HgZnSSe (R3m) / RPBE / mean electron effective mass 0.05 m_e
Th2AlAu3 (P-6m2) / MACE-MPA-0 (machine-learned potential) / volume 23.1 Å³/atom